- CrBe15O16 (Cm): r2SCAN meta-GGA bulk modulus B_0 213 GPa
- Ag7Y2 (Cmcm): r2SCAN meta-GGA enthalpy of formation -0.2 eV per atom